First-principles data

- MoF<sub>6</sub> on fluorinated monoclinic HfO<sub>2</sub>(001) with F_br at 7.6 nm⁻², molecularly adsorbed at 0.95 per nm²: ωB97M-V//r2SCAN+rVV10 (remark: not checked against measurements; partly dissociated, with a bond stretched by over 18%; one of several forms of this termination; the surface is metastable, as it has a lower form; at best metastable, as a reacted form is lower in r2SCAN+rVV10) electronic adsorption energy ΔE<sub>ads</sub>, exothermic negative -1.69 eV
- AlMe3 adsorbed on Si(111), with one F on each top Si atom, coverage 0.87 per nm², intact: rev-vdW-DF2//r2SCAN+rVV10 (remark: not checked against measurements; an idealized termination; counts from the monomer, though the vapour can be largely dimers) electronic adsorption energy ΔE<sub>ads</sub>, exothermic negative -0.33 eV
- GaN(0001) with OH on three of every four top Ga atoms and H<sub>2</sub>O on the fourth, with adsorbed BCl<sub>3</sub>, molecularly adsorbed at 0.95 per nm²: RPBE-D3//r2SCAN+rVV10 (remark: not checked against measurements; the slab has an unscreened polarization field; the surface is metastable, as it has a lower form; at best metastable, as a reacted form is lower in r2SCAN+rVV10; a bond of the surface opens) electronic adsorption energy ΔE<sub>ads</sub>, exothermic negative -1.16 eV
- BF<sub>3</sub> adsorbed on fluorinated rutile TiO<sub>2</sub>(110) with 5.2 terminal and 5.2 bridging F per nm², molecularly adsorbed at 0.87 per nm²: rev-vdW-DF2//r2SCAN+rVV10 (remark: not checked against measurements; depends on the slab's thickness; the surface is metastable, as it has a lower form) electronic adsorption energy ΔE<sub>ads</sub>, exothermic negative -0.20 eV
- HNEt2 adsorbed on bare Co(0001), molecularly adsorbed at 1.19 per nm²: r2SCAN+rVV10 (remark: this method missed its lab check) electronic adsorption energy ΔE<sub>ads</sub>, exothermic negative -1.27 eV
- H-precovered Mo(110) (10.7 H per nm²) with adsorbed MoOCl<sub>4</sub>, 1.12 nm² of surface per periodic cell: RPBE//rev-vdW-DF2 (remark: the same calculation in rev-vdW-DF2 missed its lab check on clean surfaces; an adsorbed state may be short-lived; it may split as it lands) adsorbate binding energy (negative = attractive) -2.14 eV, change in adsorption energy relative to the clean surface (positive = weaker binding) 1.75 eV
- MoCl5 adsorbed on amorphous SiO2 with 4.1 Si-CH3 per nm², coverage 0.69 per nm², intact: HSE06-D3//r2SCAN+rVV10 (remark: not checked against measurements; one small patch, and a learned potential made the glass) electronic adsorption energy ΔE<sub>ads</sub>, exothermic negative -0.71 eV
- CF<sub>2</sub> adsorbed on Cl-terminated Ge(100)-(2×1) with one Cl per dimer atom, molecularly adsorbed at 0.78 per nm²: HSE06-D3//r2SCAN+rVV10 (remark: not checked against measurements; distant slab atoms move, so it may depend on the cell's size; at best metastable, as a reacted form is lower in r2SCAN+rVV10; a bond of the surface opens) electronic adsorption energy ΔE<sub>ads</sub>, exothermic negative -0.32 eV
- octafluorocyclobutane adsorbed on fluorinated α-Al2O3(0001), with 15.3 bridging F per nm², molecularly adsorbed at 0.73 per nm²: ωB97M-V//r2SCAN+rVV10 (remark: not checked against measurements) electronic adsorption energy ΔE<sub>ads</sub>, exothermic negative -0.32 eV
- cyclo[CH2CH2CH2CH2CH2] adsorbed on Si-terminated PtSi(011) (axes b < a < c): RPBE//rev-vdW-DF2 (remark: the same calculation in rev-vdW-DF2 missed its lab check) adsorbate binding energy (negative = attractive) 0.26 eV, formation energy relative to CH<sub>4</sub>(g) and H<sub>2</sub>(g) 4.36 eV
- HNMe2 adsorbed on bare hexagonal La2O3(0001), molecularly adsorbed at 0.83 per nm²: RPBE-D3//r2SCAN+rVV10 electronic adsorption energy ΔE<sub>ads</sub>, exothermic negative -0.79 eV
- MoCl<sub>5</sub>/H/Si<sub>0.5</sub>Ge<sub>0.5</sub>(100)-(2×1) with 1 ML H, i.e. one H per surface dimer atom, molecularly adsorbed at 0.82 per nm²: HSE06-D3//r2SCAN+rVV10 (remark: not checked against measurements; one random arrangement of the alloy; a bond of the surface opens) electronic adsorption energy ΔE<sub>ads</sub>, exothermic negative -1.24 eV
- HBr adsorbed on an amorphous Si<sub>2</sub>N<sub>2</sub>O surface terminated with 1.7 NH<sub>2</sub>, 3.4 OH and 3.4 NH groups per nm², molecularly adsorbed at 0.85 per nm²: HSE06-D3//r2SCAN+rVV10 (remark: not checked against measurements; one small patch, and a learned potential made the glass; the surface is metastable, as it has a lower form; at best metastable, as a reacted form is lower in r2SCAN+rVV10) electronic adsorption energy ΔE<sub>ads</sub>, exothermic negative -0.51 eV
- atomic Cl adsorbed on hydroxylated wurtzite ZnO(10-10), with 3.0 terminal OH, 3.0 bridging OH and 3.0 H2O per nm², coverage of 0.75 nm⁻²: r2SCAN+rVV10 (remark: not checked against measurements) electronic adsorption energy ΔE<sub>ads</sub>, exothermic negative -1.19 eV, E<sub>ads</sub> (vs. ½ Cl<sub>2</sub>) 0.12 eV
- SiPh(OMe)3 adsorbed on 4H-SiC(0001), with one OH on each top Si atom, molecularly adsorbed at 0.56 per nm²: ωB97M-V//r2SCAN+rVV10 (remark: not checked against measurements; an idealized termination) electronic adsorption energy ΔE<sub>ads</sub>, exothermic negative -1.04 eV
- SiH<sub>3</sub>OC(CH<sub>3</sub>)(CHC(CH<sub>3</sub>)(O)) on the Co/Si-terminated CoSi(100) surface: r2SCAN+rVV10//rev-vdW-DF2 (remark: the same calculation in rev-vdW-DF2 missed its lab check; a lower, chelated state may have been missed; the slab's lower magnetic state isn't used) adsorbate binding energy (negative = attractive) -3.30 eV, E<sub>f</sub> (vs. CH<sub>4</sub>(g), H<sub>2</sub>O(g), SiH<sub>4</sub>(g), H<sub>2</sub>(g)) 2.53 eV
- N<sub>2</sub> adsorbed on the bare a-InGaZnO<sub>4</sub> surface (a = amorphous), molecularly adsorbed at 0.86 per nm²: r2SCAN+rVV10 (remark: not checked against measurements; one small patch, and a learned potential made the glass) electronic adsorption energy ΔE<sub>ads</sub>, exothermic negative -0.38 eV
- acetylacetone (enol) adsorbed on fluorinated β-Ga2O3(010), with 2.9 terminal F and 8.7 bridging F per nm², molecularly adsorbed at 0.73 per nm²: HSE06-D3//r2SCAN+rVV10 (remark: not checked against measurements; the surface is metastable, as it has a lower form) electronic adsorption energy ΔE<sub>ads</sub>, exothermic negative -1.89 eV
- hexafluorobutadiene adsorbed on a free monolayer of WSe2, molecularly adsorbed at 0.66 per nm²: RPBE-D3//r2SCAN+rVV10 (remark: not checked against measurements) electronic adsorption energy ΔE<sub>ads</sub>, exothermic negative -0.35 eV
- SiMe3F adsorbed on bare CoSi2(111), ending in a Si-Co-Si trilayer, molecularly adsorbed at 0.91 per nm²: rev-vdW-DF2 (remark: not checked against measurements) electronic adsorption energy ΔE<sub>ads</sub>, exothermic negative -0.34 eV
- Ru(10-15) with adsorbed C<sub>2</sub>H<sub>6</sub>: optB88-vdW//rev-vdW-DF2 (remark: the same calculation in rev-vdW-DF2 missed its lab check) adsorbate binding energy (negative = attractive) -0.49 eV, formation energy relative to CH<sub>4</sub>(g) and H<sub>2</sub>(g) 0.23 eV
- C-precovered Ir(111) (3.9 C per nm²) with adsorbed C<sub>2</sub>H<sub>2</sub>, 1.03 nm² of surface per periodic cell: r2SCAN+rVV10//rev-vdW-DF2 (remark: the same calculation in rev-vdW-DF2 missed its lab check on clean surfaces; the search may have missed a lower arrangement of the layer) adsorbate binding energy (negative = attractive) -2.82 eV, change in adsorption energy relative to the clean surface (positive = weaker binding) 0.55 eV
- SiH<sub>4</sub> adsorption on clean Ia-3 Y<sub>2</sub>O<sub>3</sub>(111), molecularly adsorbed at 0.52 per nm²: RPA@PBEsol//r2SCAN+rVV10 (remark: not checked against measurements) electronic adsorption energy ΔE<sub>ads</sub>, exothermic negative -0.60 eV
- Si<sub>2</sub>H<sub>6</sub> on the Si-terminated (111) surface of NiSi<sub>2</sub>: RPBE//rev-vdW-DF2 (remark: the same calculation in rev-vdW-DF2 missed its lab check) adsorbate binding energy (negative = attractive) 0.20 eV, formation energy relative to SiH<sub>4</sub>(g) and H<sub>2</sub>(g) 0.32 eV